Calculated properties

compound & symmetry & functional & result \\
\hline
FeNiPt & C2 & r²SCAN & sizes of spin moments (with spin-orbit coupling, Fe) 3.22 μB; sizes of spin moments (with spin-orbit coupling, Ni) 0.75 μB; sizes of spin moments (with spin-orbit coupling, Pt) 0.35 μB; net spin moment (with spin-orbit coupling) 4.11 μB per formula unit \\
Tl2BaPuCl8 & P2/m & r2SCAN+rVV10 & sizes of spin moments (with spin-orbit coupling, Pu) 3.83 μB; net spin moment (with spin-orbit coupling) 3.86 μB per formula unit \\
GdInTeO$_{6}$ & P312 & r²SCAN & sizes of spin moments (with spin-orbit coupling, Gd) 6.85 μB; net spin moment (with spin-orbit coupling) 6.97 μB per formula unit \\
Eu3Bi4S9 & Pnma & r2SCAN+rVV10 & sizes of spin moments (with spin-orbit coupling, Eu) 6.73 μB; net spin moment (with spin-orbit coupling) 20.45 μB per formula unit \\
Cu2FeI4 & I-42m & r2SCAN+U+rVV10 & sizes of spin moments (with spin-orbit coupling, Fe) 3.55 μB \\
Rb$_{2}$AmTe$_{3}$O$_{12}$ & R-3m & r²SCAN & sizes of spin moments (with spin-orbit coupling, Am) 4.38 μB \\
PuTa$_{6}$Cl$_{18}$ & R-3 & r2SCAN+U & sizes of spin moments (with spin-orbit coupling, Pu) 4.57 μB; net spin moment (with spin-orbit coupling) 5.85 μB per formula unit \\
ScTa2Mn9 & R-3m & r²SCAN & sizes of spin moments (with spin-orbit coupling, Ta) 0.23 μB \\
NaCoIO$_{6}$ & P312 & r²SCAN & sizes of spin moments (with spin-orbit coupling, Co) 0.74 μB; net spin moment (with spin-orbit coupling) 1.00 μB per formula unit \\
AgHg$_{2}$TcF$_{6}$ & P2/m & r²SCAN & sizes of spin moments (with spin-orbit coupling, Tc) 1.66 μB; net spin moment (with spin-orbit coupling) 2.98 μB per formula unit \\
UTe2Br6 & P-1 & r2SCAN+rVV10 & sizes of spin moments (with spin-orbit coupling, U) 1.09 μB \\
HgNpCl$_{3}$ & P-1 & r2SCAN+rVV10 & sizes of spin moments (with spin-orbit coupling, Np) 3.52 μB \\